First-principles data

formula; system; theory; remark; result
aqueous ligand substitution [TiCl₄(H₂O)₂] + Cl⁻ → [TiCl₅(H₂O)]⁻ + H₂O; -; PBE0-D3(BJ)/SMD//B3LYP-D4 with no outer waters; "the same calculation in ωB97M-V/SMD missed its lab check; the method's mean absolute error on like measurements is 8.8 log units"; base-10 logarithm of the binding constant K at 25 °C 6.5
aqueous equilibrium [Pb(H2O)6]²⁺ + C2H4O7P2⁴⁻ ⇌ [Pb(C2H4O7P2)(H2O)]²⁻ + 5 H2O; ligand, in any protonation state: 1-hydroxyethane-1,1-diphosphonate; LC-ωPBE-D3(BJ)/SMD//B3LYP-D4 with no outer waters; "the same calculation in ωB97M-V/SMD missed its lab check; the method's mean absolute error on like measurements is 8.8 log units"; base-10 logarithm of the binding constant K at 25 °C 35.6
the aqueous equilibrium [La(H2O)9]³⁺ + SO4²⁻ ⇌ [La(SO4)(H2O)7]⁺ + 2 H2O; ligand, in any protonation state: sulfate; ωB97M-V/SMD//B3LYP-D4 with 12 explicit outer waters; "this method missed its lab check; the method's mean absolute error on like measurements is 1.8 log units"; "base-10 logarithm of the binding constant K at 25 °C 2.1; standard Gibbs energy of reaction (ΔrG°) at 25 °C -11.8 kJ mol⁻¹"
aqueous equilibrium [Fe(H2O)6]³⁺ + C6H5O7³⁻ ⇌ [Fe(C6H5O7)(H2O)3] + 3 H2O; ligand, in any protonation state: citrate; ωB97M-V/SMD//B3LYP-D4 with no outer waters; "this method missed its lab check; the method's mean absolute error on like measurements is 8.1 log units"; "base-10 logarithm of the binding constant K at 25 °C 39.6; standard Gibbs energy of reaction (ΔrG°) at 25 °C -225.9 kJ mol⁻¹"
[Fe(H₂O)₆]³⁺(aq) + CH₄N₂O(aq) ⇌ [Fe(CH₄N₂O)(H₂O)₅]³⁺(aq) + H₂O; ligand, in any protonation state: urea; PBE0-D3(BJ)/SMD//B3LYP-D4 with no outer waters; "the same calculation in ωB97M-V/SMD missed its lab check; the method's mean absolute error on like measurements is 8.8 log units"; base-10 logarithm of the binding constant K at 25 °C 4.9
binding of C₃H₂O₄²⁻ to [In(C₃H₂O₄)(H₂O)₄]⁺ in water to give [In(C₃H₂O₄)₂(H₂O)₂]⁻ and 2 H₂O; ligand, in any protonation state: malonate; ωB97M-V/SMD//B3LYP-D4 with 12 explicit outer waters; "this method missed its lab check; the method's mean absolute error on like measurements is 1.8 log units"; "base-10 logarithm of the binding constant K at 25 °C 7.1; standard Gibbs energy of reaction (ΔrG°) at 25 °C -40.3 kJ mol⁻¹"
the aqueous equilibrium [Mn(H2O)6]²⁺ + F⁻ ⇌ [MnF(H2O)5]⁺ + H2O; -; ωB97M-V/SMD//B3LYP-D4 with no outer waters; "this method missed its lab check; the method's mean absolute error on like measurements is 8.1 log units"; "base-10 logarithm of the binding constant K at 25 °C 14.3; standard Gibbs energy of reaction (ΔrG°) at 25 °C -81.6 kJ mol⁻¹"
solution-phase equilibrium C₄H₂O₄²⁻ + [Co(H₂O)₆]²⁺ ⇌ [Co(C₄H₂O₄)(H₂O)₅]⁰ + H₂O (solvent: water); ligand, in any protonation state: maleate; PBE0-D3(BJ)/SMD//B3LYP-D4 with 12 explicit outer waters; "the same calculation in ωB97M-V/SMD missed its lab check; the method's mean absolute error on like measurements is 2.2 log units"; base-10 logarithm of the binding constant K at 25 °C 6.3
reaction of [Au(H₂O)₄]³⁺ with C₃H₃N₂⁻ in water to give [Au(C₃H₄N₂)(OH)(H₂O)₂]²⁺ and H₂O; ligand, in any protonation state: pyrazole; r2SCAN-D4/SMD//B3LYP-D4 with no outer waters; "the same calculation in ωB97M-V/SMD missed its lab check; the method's mean absolute error on like measurements is 8.8 log units"; base-10 logarithm of the binding constant K at 25 °C 53.4
complex formation equilibrium [Ru(H₂O)₆]³⁺ + C₄H₁₃N₃ ⇄ [Ru(C₄H₁₃N₃)(H₂O)₃]³⁺ + 3 H₂O in aqueous medium; ligand, in any protonation state: diethylenetriamine; r2SCAN-D4/SMD//B3LYP-D4 with 12 explicit outer waters; "the same calculation in ωB97M-V/SMD missed its lab check; the method's mean absolute error on like measurements is 1.9 log units"; base-10 logarithm of the binding constant K at 25 °C 28.3
displacement of H₂O from [IrCl₄(H₂O)₂]⁻ by Cl⁻ to form [IrCl₅(H₂O)]²⁻ in water; -; ωB97M-V/SMD//B3LYP-D4 with no outer waters; "this method missed its lab check; the method's mean absolute error on like measurements is 8.1 log units"; "base-10 logarithm of the binding constant K at 25 °C 3.8; standard Gibbs energy of reaction (ΔrG°) at 25 °C -21.4 kJ mol⁻¹"
reaction [Cu(H₂O)₄]⁺ + C₃H₁₀N₂ ⇌ [Cu(C₃H₁₀N₂)(H₂O)]⁺ + 3 H₂O in water; ligand, in any protonation state: 1,3-diaminopropane; PBE0-D3(BJ)/SMD//B3LYP-D4 with 12 explicit outer waters; "the same calculation in ωB97M-V/SMD missed its lab check; the method's mean absolute error on like measurements is 2.2 log units"; base-10 logarithm of the binding constant K at 25 °C 8.7
the aqueous equilibrium [Y(HO2)2(H2O)5]⁺ + HO2⁻ ⇌ [Y(HO2)3(H2O)3] + 2 H2O; ligand, in any protonation state: peroxide; DLPNO-CCSD(T)/CBS//B3LYP-D4 plus ωB97M-V/SMD solvation with no outer waters; "the same calculation in ωB97M-V/SMD missed its lab check; the method's mean absolute error on like measurements is 9.5 log units"; base-10 logarithm of the binding constant K at 25 °C 13.6
the aqueous equilibrium [FeF2(H2O)4]⁺ + F⁻ ⇌ [FeF3(H2O)3] + H2O; -; ωB97M-V/SMD//B3LYP-D4 with no outer waters; "this method missed its lab check; the method's mean absolute error on like measurements is 8.1 log units"; "base-10 logarithm of the binding constant K at 25 °C 18.1; standard Gibbs energy of reaction (ΔrG°) at 25 °C -103.6 kJ mol⁻¹"
complexation reaction [CrF₅(H₂O)]²⁻ + F⁻ = [CrF₆]³⁻ + H₂O in water; -; ωB97M-V/SMD//B3LYP-D4 with 12 explicit outer waters; "this method missed its lab check; the method's mean absolute error on like measurements is 1.8 log units"; "base-10 logarithm of the binding constant K at 25 °C -1.7; standard Gibbs energy of reaction (ΔrG°) at 25 °C 9.5 kJ mol⁻¹"
reaction [BiF(H₂O)₇]²⁺ + F⁻ ⇌ [BiF₂(H₂O)₅]⁺ + 2 H₂O in aqueous solution; -; PBE0-D3(BJ)/SMD//B3LYP-D4 with 12 explicit outer waters; "the same calculation in ωB97M-V/SMD missed its lab check; the method's mean absolute error on like measurements is 2.2 log units"; base-10 logarithm of the binding constant K at 25 °C 5.5
the aqueous equilibrium [Ru(H2O)6]²⁺ + C3H4N2 ⇌ [Ru(C3H4N2)(H2O)5]²⁺ + H2O; ligand, in any protonation state: imidazole; ωB97M-V/SMD//B3LYP-D4 with 12 explicit outer waters; "this method missed its lab check; the method's mean absolute error on like measurements is 1.8 log units; a structure keeps a stray imaginary mode"; "base-10 logarithm of the binding constant K at 25 °C 9.8; standard Gibbs energy of reaction (ΔrG°) at 25 °C -55.7 kJ mol⁻¹"
aqueous-phase ligand substitution [Co(H₂O)₆]²⁺ + C₃H₆NO₂⁻ → [Co(C₃H₆NO₂)(H₂O)₄]⁺ + 2 H₂O; ligand, in any protonation state: β-alaninate; PBE0-D3(BJ)/SMD//B3LYP-D4 with no outer waters; "the same calculation in ωB97M-V/SMD missed its lab check; the method's mean absolute error on like measurements is 8.8 log units"; base-10 logarithm of the binding constant K at 25 °C 13.4
complexation reaction [Ce(H₂O)₈]³⁺ + C₂O₄²⁻ = [Ce(C₂O₄)(H₂O)₆]⁺ + 2 H₂O in water; ligand, in any protonation state: oxalate; ωB97M-V/SMD//B3LYP-D4 with 12 explicit outer waters; "this method missed its lab check; the method's mean absolute error on like measurements is 1.8 log units"; "base-10 logarithm of the binding constant K at 25 °C 6.3; standard Gibbs energy of reaction (ΔrG°) at 25 °C -36.1 kJ mol⁻¹"
the aqueous equilibrium [Mo(H2O)6]³⁺ + NH3 ⇌ [Mo(NH3)(H2O)5]³⁺ + H2O; -; ωB97M-V/C-PCM//B3LYP-D4 with no outer waters; the same calculation in ωB97M-V/SMD missed its lab check; base-10 logarithm of the binding constant K at 25 °C 9.6
reaction of [Fe(H₂O)₆]³⁺ with C₇H₅N₂⁻ in water to give [Fe(C₇H₆N₂)(OH)(H₂O)₄]²⁺ and H₂O; ligand, in any protonation state: benzimidazole; PBE0-D3(BJ)/SMD//B3LYP-D4 with 12 explicit outer waters; "the same calculation in ωB97M-V/SMD missed its lab check; the method's mean absolute error on like measurements is 2.2 log units"; base-10 logarithm of the binding constant K at 25 °C 13.8
solution equilibrium Br^- + [Au(H₂O)₄]^3+ <=> [AuBr(H₂O)₃]^2+ + H₂O with water as the solvent; -; ωB97M-V/C-PCM//B3LYP-D4 with no outer waters; the same calculation in ωB97M-V/SMD missed its lab check; base-10 logarithm of the binding constant K at 25 °C 34.1
the aqueous equilibrium [Mn(H2O)6]²⁺ + C3H3N2⁻ ⇌ [Mn(C3H4N2)(OH)(H2O)4]⁺ + H2O; ligand, in any protonation state: pyrazole; LC-ωPBE-D3(BJ)/SMD//B3LYP-D4 with no outer waters; "the same calculation in ωB97M-V/SMD missed its lab check; the method's mean absolute error on like measurements is 8.8 log units"; base-10 logarithm of the binding constant K at 25 °C 12.6
complexation reaction [Sc(H₂O)₇]³⁺ + C₂H₆O₇P₂²⁻ = [Sc(C₂H₆O₇P₂)(H₂O)₅]⁺ + 2 H₂O in water; ligand, in any protonation state: 1-hydroxyethane-1,1-diphosphonate; r2SCAN-D4/SMD//B3LYP-D4 with 12 explicit outer waters; "the same calculation in ωB97M-V/SMD missed its lab check; the method's mean absolute error on like measurements is 1.9 log units"; base-10 logarithm of the binding constant K at 25 °C 9.3
the aqueous equilibrium [Pb(H2O)6]²⁺ + C5H7O2⁻ ⇌ [Pb(C5H7O2)(H2O)3]⁺ + 3 H2O; ligand, in any protonation state: acetylacetonate; PBE0-D3(BJ)/SMD//B3LYP-D4 with no outer waters; "the same calculation in ωB97M-V/SMD missed its lab check; the method's mean absolute error on like measurements is 8.8 log units"; base-10 logarithm of the binding constant K at 25 °C 14.1
inner-sphere complexation of [Fe(H₂O)₆]²⁺ with Cl⁻ in water to give [FeCl(H₂O)₅]⁺ and H₂O; -; ωB97M-V/C-PCM//B3LYP-D4 with no outer waters; the same calculation in ωB97M-V/SMD missed its lab check; base-10 logarithm of the binding constant K at 25 °C 6.8
aqueous-phase ligand substitution [Cd(H₂O)₇]²⁺ + C₂H₃O₂⁻ → [Cd(C₂H₃O₂)(H₂O)₅]⁺ + 2 H₂O; ligand, in any protonation state: acetate; PBE0-D3(BJ)/SMD//B3LYP-D4 with 12 explicit outer waters; "the same calculation in ωB97M-V/SMD missed its lab check; the method's mean absolute error on like measurements is 2.2 log units"; base-10 logarithm of the binding constant K at 25 °C 5.0
[Sc(H₂O)₇]3+ + HO₂- = [Sc(HO₂)(H₂O)₅]2+ + 2 H₂O (aqueous); ligand, in any protonation state: peroxide; DLPNO-CCSD(T)/CBS//B3LYP-D4 plus ωB97M-V/SMD solvation with no outer waters; "the same calculation in ωB97M-V/SMD missed its lab check; the method's mean absolute error on like measurements is 9.5 log units"; base-10 logarithm of the binding constant K at 25 °C 24.9
complexation reaction [Al(H₂O)₆]³⁺ + C₃H₂O₄²⁻ = [Al(C₃H₂O₄)(H₂O)₄]⁺ + 2 H₂O in water; ligand, in any protonation state: malonate; r2SCAN-D4/SMD//B3LYP-D4 with 12 explicit outer waters; "the same calculation in ωB97M-V/SMD missed its lab check; the method's mean absolute error on like measurements is 1.9 log units"; base-10 logarithm of the binding constant K at 25 °C 11.3
inner-sphere complexation of [Ni(H₂O)₆]²⁺ with I⁻ in water to give [NiI(H₂O)₅]⁺ and H₂O; -; r2SCAN-D4/SMD//B3LYP-D4 with 12 explicit outer waters; "the same calculation in ωB97M-V/SMD missed its lab check; the method's mean absolute error on like measurements is 1.9 log units"; base-10 logarithm of the binding constant K at 25 °C -1.4
[Ce(H₂O)₈]³⁺(aq) + NH₂OH(aq) ⇌ [Ce(NH₂OH)(H₂O)₇]³⁺(aq) + H₂O; ligand, in any protonation state: hydroxylamine; ωB97M-V/SMD//B3LYP-D4 with no outer waters; "this method missed its lab check; the method's mean absolute error on like measurements is 8.1 log units"; "base-10 logarithm of the binding constant K at 25 °C -0.2; standard Gibbs energy of reaction (ΔrG°) at 25 °C 0.9 kJ mol⁻¹"
the aqueous equilibrium [Ga(H2O)6]³⁺ + CO3²⁻ ⇌ [Ga(HCO3)(OH)(H2O)4]⁺ + H2O; ligand, in any protonation state: carbonate; DLPNO-CCSD(T)/CBS//B3LYP-D4 plus ωB97M-V/SMD solvation with no outer waters; "the same calculation in ωB97M-V/SMD missed its lab check; the method's mean absolute error on like measurements is 9.5 log units"; base-10 logarithm of the binding constant K at 25 °C 33.0